When a 2D sheet of Sn$_{3}$SSe$_{5}$ [P31m, no. 157] (1 layer) is calculated with r2SCAN+D3(BJ), the cleavage energy is 0.3 J/m².
We ran GGA-PBE on hexagonal GaInO$_{3}$ (remark: doubtful: it includes the strain energy of another functional's geometry) and found that its formation enthalpy is -1.7 eV/atom.
When a (1 0 0)-oriented surface of SnSi$_{2}$CGe$_{2}$ [I$\bar{4}$m2, no. 119] (3.7 Å film) is calculated with GGA-PBE (remark: doubtful), the WF is 4.1 eV.
When Ba2Pd7Hg3O14 [C2/m] is calculated with GGA-PBEsol, the electronic DOS in a window of about ±0.4 eV centered on the Fermi energy is 0.192 states/eV per atom.
We ran revPBE on Y$_{2}$CH$_{2}$ [P$\bar{3}$m1, no. 164] (remark: doubtful) and found that its electronic DOS in a window of about ±0.2 eV centered on the Fermi energy is 0.085 states/eV per atom.
We ran PET-OMat-S (machine-learned potential) on a neutral vacancy on the germanium sublattice in zinc germanate [I$\bar{4}$2d, no. 122] (28-atom cell, from the pure elements) and found that its formation energy E$_{f}$ is 10.7 eV.
We ran BLYP on TiLaGe$_{2}$ [Cmcm, no. 63] and found that its electronic DOS in a window of about ±0.4 eV centered on the Fermi energy is 0.686 states/eV per atom.
We ran GGA-PBE on W$_{2}$Ti [Fmmm, no. 69] and found that its unit-cell parameter a is 3.175 Å, its lattice parameter b is 4.526 Å, its cell length c is 13.51 Å, its crystal density is 14.22 g/cm³, its average nearest-neighbor distance is 2.742 Å and its minimum atomic pair distance r$_{min}$ is 2.731 Å.
We ran MACE-MPA-0 (machine-learned potential) on a (1 0 0)-oriented surface of antiferrodistortive strontium titanate (11.0 Å film) and found that its surface energy σ is 0.9 J/m².
When W$_{3}$Nb$_{2}$C$_{2}$N$_{3}$ [P3m1, no. 156] is calculated with PET-OMat-S (machine-learned potential), the isotropic shear modulus μ (Hill approximation) is 197.7 GPa, the Young's modulus E in the Hill approximation is 496.2 GPa, the elastic stiffness constant C$_{11}$ is 608.8 GPa, the elastic stiffness constant C$_{12}$ is 196.4 GPa, the elastic stiffness constant C$_{13}$ is 181.4 GPa and the elastic stiffness constant C$_{33}$ is 702.8 GPa.
We ran PET-OMat-S (machine-learned potential) on a neutral Ge-on-Sn antisite in Sn3Ge3N8 [P-6] (28-atom cell, from the pure elements) and found that its formation energy E$_{f}$ is -0.8 eV.
When PbCs$_{2}$GeIBr$_{5}$ [I4mm, no. 107] is calculated with GGA-PBE (remark: doubtful: it includes the strain energy of another functional's geometry), the formation enthalpy is -1.3 eV/atom.
We ran PET-MAD-S 1.6 (machine-learned potential) on a (0 0 1)-oriented surface of rock-salt lead selenide [Fm$\bar{3}$m, no. 225] (18.5 Å film) and found that its surface energy σ is 0.2 J/m².
We ran GGA-PBEsol on Sc2Se2Te [I-4m2] and found that its formation enthalpy is -1.3 eV/atom.
When a (1 1 0)-oriented surface of L21 InCu$_{2}$Sc (4.5 Å film) is calculated with WC, the electronic DOS in a window of about ±0.2 eV centered on the Fermi energy is 0.732 states/eV per atom.
We ran DFT-LDA on a neutral germanium antisite on the sulfur site in ordered GeS$_{0.25}$Se$_{0.75}$ [Pm, no. 6] (32-atom cell) and found that its theoretical electronic gap between occupied and empty levels is 0.282 eV.
We ran GGA-PBEsol on a lead atom occupying an aluminum lattice site in AlGa$_{2}$PSb$_{2}$ [P3m1, no. 156] (1 in 4) and found that its unit-cell parameter a is 4.224 Å, its cell length c is 10.37 Å, its mean dopant-site bond length (CN = 4) is 2.862 Å and its relative change in mean atomic volume is 2.916 %.
When the (110) surface of LuTiN2 [P4/mmm] (8.9 Å film) is calculated with GGA-PBEsol, the WF is 2.3 eV.
When a neutral H interstitial in MoTaS4 [P-6m2] (24-atom cell) is calculated with DFT-LDA, the electronic DOS in a window of about ±0.4 eV centered on the Fermi energy is 0.222 states/eV per atom.
When a magnesium atom occupying a gallium lattice site in CuPt-ordered In$_{0.5}$Ga$_{0.5}$Sb (1 in 7) is calculated with GGA-PBEsol, the unit-cell parameter a is 4.468 Å, the cell length c is 22.02 Å, the mean dopant-site bond length (CN = 4) is 2.791 Å and the relative change in mean atomic volume is 0.276 %.
When a (11$\bar{2}$0)-oriented surface of lanthanum yttrium oxide [P3m1, no. 156] (3.8 Å film) is calculated with GGA-PBE, the theoretical E$_{g}$ (direct) is 3.163 eV.
When a (1 0 0)-oriented surface of Ag$_{2}$BaAs$_{2}$ [I4/mmm, no. 139] (9.0 Å film) is calculated with GGA-PBEsol, the surface energy σ is 0.8 J/m².
We ran GGA-PBE on the (11-20) surface of HfMoN2 [P-6m2] (9.0 Å film) and found that its surface energy σ is 1.3 J/m².
We ran GGA-PBEsol on a neutral nitrogen self-interstitial in AlIn$_{2}$ScN$_{4}$ [Cmmm, no. 65] (32-atom cell, from the pure elements) and found that its formation energy E$_{f}$ is 2.9 eV.
When a (1 0 1)-oriented surface of body-centered tetragonal indium (8.3 Å film) is calculated with GGA-PBEsol, the electronic DOS in a window of about ±0.2 eV centered on the Fermi energy is 0.510 states/eV per atom.
When a (0 1 0)-oriented surface of ordered PtGe$_{0.5}$Si$_{0.5}$ [P2$_{1}$/m, no. 11] (3.7 Å film) is calculated with GGA-PBE, the average nearest-neighbor distance is 2.463 Å, the slab thickness between the outermost nuclei is 2.997 Å and the minimum atomic pair distance r$_{min}$ is 2.427 Å.
When CuLa$_{3}$GeSe$_{7}$ [P6$_{3}$, no. 173] is calculated with GGA-PBEsol, the unit-cell parameter a is 10.63 Å and the cell length c is 6.083 Å. As measured, it has a = 10.62 Å (hexagonal).
When PtAu2Cu9 [P-3m1] is calculated with PET-MAD-S 1.6 (machine-learned potential), the formation enthalpy is -0.1 eV/atom.
When a neutral aluminum antisite on the gallium site in Al$_{2}$GaScO$_{6}$ [R3, no. 146] (40-atom cell) is calculated with GGA-PBEsol, the theoretical maximum bandgap in the neighbourhood of the Fermi energy is 4.677 eV and the theoretical electronic gap between occupied and empty levels is 4.677 eV.
We ran r²SCAN on Rb2MnS2 [Ibam] (remark: not the ground state) and found that its maximum site-projected spin moment is 4.220 μB.
We ran GGA-PBE on a (1 0 0)-oriented surface of NbZrHfN$_{3}$ [P2$_{1}$/m, no. 11] (5.6 Å film) and found that its average nearest-neighbor distance is 2.029 Å, its slab thickness between the outermost nuclei is 4.367 Å and its minimum atomic pair distance r$_{min}$ is 1.977 Å.
When the (010) monoclinic Ge₃SSeTe surface [Cm] (4.0-Å-thick slab) is calculated with GGA-PBE, the average nearest-neighbor distance is 2.546 Å, the slab thickness between the outermost nuclei is 2.183 Å and the minimum atomic pair distance r$_{min}$ is 2.437 Å.